DFT results

La- and Mo-codoped o-HfO2 (Pca2₁), La at 6.25% and Mo at 3.12% of the cation sublattice, zero external stress, random alloy modelled by one Hf29La2MoO64 SQS
functional: r²SCAN+rVV10
density ρ: 10.074 g/cm^3
effective polar phonon frequency: 289 cm-1

monoclinic HfO2 (space group P21/c) with 6.25% Si on the cation sublattice, the dopants stacked plane by plane in adjacent cation planes perpendicular to the c axis of the polar phase, fully relaxed Hf30Si2O64 supercell
functional: r²SCAN+rVV10
density ρ: 9.810 g/cm^3
effective polar phonon frequency: 350 cm-1

Zr-substituted wurtzite Al0.75Sc0.25N (cation-site fraction 12.5%) with compensating cation vacancies (cation-site fraction 4.17%), zero external stress, random alloy modelled by one Al28Sc12Zr6N48 SQS
functional: r²SCAN+rVV10
density ρ: 3.724 g/cm^3
effective polar-mode frequency perpendicular to the c-axis: 586 cm-1
effective polar phonon frequency along c: 412 cm-1

TiC (space group Fm-3m, No. 225), nitrogen atoms randomly occupying carbon lattice sites, 12% of C sites, equivalent to 5.8 per 100 total lattice sites
functional: DFT-PBEsol
density ρ: 5.07 g/cm^3
volume dilatation referred to a perfect lattice of as many sites (uncertain by no less than 0.5 percentage points): -0.7 %

tetragonal polymorph of ZrO2 (P42/nmc) with 9.38% of its cation sites taken by Y and 9.38% by V, zero external stress, random alloy modelled by one Zr26Y3V3O64 SQS
functional: r²SCAN+rVV10
density ρ: 5.835 g/cm^3
effective polar phonon frequency: 245 cm-1

tetragonal Hf0.5Zr0.5O2 (P42/nmc) whose cation sites are 6.25% Al and 6.25% Ga and whose O sites are 3.12% vacant for charge compensation, zero external stress, random alloy modelled by one Hf14Zr14Al2Ga2O62 SQS
functional: r²SCAN+rVV10
remark: the tetragonal cell is distorted, and is tetragonal only on average
density ρ: 7.738 g/cm^3
effective polar phonon frequency: 257 cm-1

wurtzite Al0.75Sc0.25N co-doped with Ca (2.08% of cation sites) and Si (2.08% of cation sites), zero external stress, random alloy modelled by one Al34Sc12SiCaN48 SQS
functional: r²SCAN+rVV10
density ρ: 3.359 g/cm^3
effective polar-mode frequency perpendicular to the c-axis: 619 cm-1
effective polar phonon frequency along c: 515 cm-1

polar orthorhombic (Pca21) ZrO2 with Ga on 3.12% of the cation sites and Nb on 3.12% of the cation sites, stress-free, one quasi-random Zr30GaNbO64 cell
functional: r²SCAN+rVV10
density ρ: 6.033 g/cm^3
effective polar phonon frequency: 301 cm-1

bulk solid Co(C5H5)2, molecular crystal, P21/c symmetry, primitive-cell Z = 2, hypothetical structure with the Fe analogue as template
functional: rev-vdW-DF2
density ρ: 1.657 g/cm^3
cell edge length parallel to the unique axis: 8.088 angstrom

solid Nb(acac)(OMe)3Cl, molecular solid, Pbca (No. 61), 8 formula units per unit cell
functional: rev-vdW-DF2
density ρ: 1.754 g/cm^3
shortest lattice parameter: 12.298 angstrom
median(a, b, c): 12.879 angstrom
max(a, b, c): 15.332 angstrom

Er-doped polar orthorhombic HfO2 (Pca2₁) with Er on 6.25% of cation sites and charge-compensating vacancies on 1.56% of O sites, film orientation (001), 0% biaxial strain, Hf30Er2O63 simulation cell, one quasi-random structure
functional: r²SCAN+rVV10
density ρ: 10.389 g/cm^3
effective polar phonon frequency: 306 cm-1

monoclinic P21/c Hf0.5Zr0.5O2 with 12.5% cation-site Dy doping and 3.12% of O sites vacant for charge compensation, zero external stress, random alloy modelled by one Hf14Zr14Dy4O62 SQS
functional: r²SCAN+rVV10
density ρ: 7.952 g/cm^3
effective polar phonon frequency: 336 cm-1

solid W(C12H10N3)2(NtBu)2 (C12H10N3 has SMILES c1ccc(N=N[N-]c2ccccc2)cc1), crystalline molecular solid, P-1 symmetry, primitive-cell Z = 2
functional: rev-vdW-DF2
density ρ: 1.528 g/cm^3

tetragonal (P42/nmc) ZrO2 with Ce on 6.25% of the cation sites, with the dopants filling adjacent cation planes in turn, normal to the polar phase's c axis, stress-free, Zr30Ce2O64 cell
functional: r²SCAN+rVV10
density ρ: 6.170 g/cm^3
effective polar phonon frequency: 212 cm-1

Zr-doped t-HfO2 (P42/nmc) at 50% of cation sites, with dopants filling successive neighbouring cation planes perpendicular to the polar-phase b axis, fully relaxed Hf16Zr16O64 supercell
functional: r²SCAN+rVV10
density ρ: 8.330 g/cm^3
effective polar phonon frequency: 178 cm-1

Sc-doped wurtzite GaN with Sc on 25% of cation sites, film orientation (0001), +2% biaxial strain, Ga36Sc12N48 simulation cell, one quasi-random structure
functional: r²SCAN+rVV10
density ρ: 5.254 g/cm^3
effective polar-mode frequency perpendicular to the c-axis: 519 cm-1
effective polar phonon frequency along c: 447 cm-1

wurtzite GaN co-doped with Mg (12.5% of cation sites) and Ti (12.5% of cation sites), zero external stress, random alloy modelled by one Ga36Mg6Ti6N48 SQS
functional: r²SCAN+rVV10
density ρ: 5.393 g/cm^3
effective polar-mode frequency perpendicular to the c-axis: 543 cm-1
effective polar phonon frequency along c: 503 cm-1

yttrium and titanium co-doped monoclinic HfO2 (P21/c) on 6.25% and 3.12% of cation sites respectively, with 1.56% of O sites vacant for charge compensation, zero external stress, random alloy modelled by one Hf29Y2TiO63 SQS
functional: r²SCAN+rVV10
density ρ: 9.634 g/cm^3
effective polar phonon frequency: 342 cm-1

solid Ni(C13H14) (C13H14 has SMILES c1c[cH-]c(CCCc2ccc[cH-]2)c1), crystalline molecular solid, P21/c symmetry, primitive-cell Z = 4
functional: rev-vdW-DF2
density ρ: 1.546 g/cm^3
cell edge length parallel to the unique axis: 7.513 angstrom

P21/c phase of ZrO2, on a (111) polar-phase template at +1% epitaxial strain, each phase in its own minimum-energy orientation
functional: r²SCAN+rVV10
density ρ: 6.110 g/cm^3
effective polar phonon frequency: 342 cm-1

wurtzite AlN co-doped with Be (12.5% of cation sites) and Sn (12.5% of cation sites), zero external stress, random alloy modelled by one Al36Be6Sn6N48 SQS
functional: r²SCAN+rVV10
density ρ: 3.940 g/cm^3
effective polar-mode frequency perpendicular to the c-axis: 604 cm-1
effective polar phonon frequency along c: 564 cm-1

Ta2N (space group P-3m1), randomly placed B atoms on N sites, 12.1 per 100 lattice sites, or 36% of the N sites
functional: DFT-PBEsol
density ρ: 15.3 g/cm^3
volume dilatation referred to a perfect lattice of as many sites (uncertain by no less than 0.5 percentage points): 2.8 %

magnesium-doped tetragonal ZrO2 (space group P42/nmc) with Mg on 3.12% of its cation sites and compensating vacancies on 1.56% of its O sites, Zr31MgO63 SQS supercell, one configuration, matched to the polar phase's (001) plane at -3% biaxial strain, own lowest-energy orientation
functional: r²SCAN+rVV10
density ρ: 6.122 g/cm^3
effective polar phonon frequency: 243 cm-1

Al/Ta co-substituted ZrO2 (monoclinic, P21/c) with cation fractions of 6.25% and 6.25%, respectively, Zr28Al2Ta2O64 SQS supercell, one configuration, matched to the polar phase's (001) plane at +2% biaxial strain, own lowest-energy orientation
functional: r²SCAN+rVV10
density ρ: 5.968 g/cm^3
effective polar phonon frequency: 346 cm-1

solid C11H23ClGeN2 (SMILES CC(C)[N]1C(C(C)(C)C)=[N+](C(C)C)[Ge-]1[Cl]), molecular crystal, C2/c, Z = 4 (primitive cell), ordered model of the disordered structure
functional: rev-vdW-DF2
density ρ: 1.371 g/cm^3
cell edge length parallel to the unique axis: 8.382 angstrom

monoclinic P21/c ZrO2 with 6.25% cation-site La doping and 1.56% of O sites vacant for charge compensation, Zr30La2O63 SQS supercell, one configuration, matched to the polar phase's (001) plane at -1% biaxial strain, own lowest-energy orientation
functional: r²SCAN+rVV10
density ρ: 5.983 g/cm^3
effective polar phonon frequency: 344 cm-1

P21/c phase of HfO2, on a (111) polar-phase template at +3% epitaxial strain, each phase in its own minimum-energy orientation
functional: r²SCAN+rVV10
density ρ: 10.407 g/cm^3
effective polar phonon frequency: 335 cm-1

solid Ge2H6S (SMILES [GeH3][S][GeH3]), molecular crystal, space group Pbcn, 8 formula units per primitive cell, hypothetical packing copied from the Si analogue
functional: rev-vdW-DF2
density ρ: 2.324 g/cm^3
shortest lattice parameter: 8.059 angstrom
median(a, b, c): 8.812 angstrom
max(a, b, c): 14.758 angstrom
wavenumber of the softest optical mode at Γ: 25 cm-1

orthorhombic Pca21 HfO2 in which Ce occupies 12.5% of the cation sites as a cluster of neighbouring dopants, fully relaxed Hf28Ce4O64 supercell
functional: r²SCAN+rVV10
density ρ: 10.008 g/cm^3
effective polar phonon frequency: 293 cm-1

am-W4N, spin-restricted
functional: PBEsol on rescaled r²SCAN cells
remark: not checked against measurements; a learned potential made the glass
density (ρ): 17.65 g/cm^3

B-doped wurtzite GaN with B on 4.17% of cation sites, film orientation (0001), -2% biaxial strain, Ga46B2N48 simulation cell, one quasi-random structure
functional: r²SCAN+rVV10
density ρ: 6.306 g/cm^3
effective polar-mode frequency perpendicular to the c-axis: 592 cm-1
effective polar phonon frequency along c: 561 cm-1

tetragonal (P42/nmc) ZrO2 doped with Y on 6.25% of the cation sites, with compensating vacancies on 1.56% and uncompensated vacancies on 3.12% of the O sites, zero external stress, random alloy modelled by one Zr30Y2O61 SQS
functional: r²SCAN+rVV10
density ρ: 6.015 g/cm^3
effective polar phonon frequency: 232 cm-1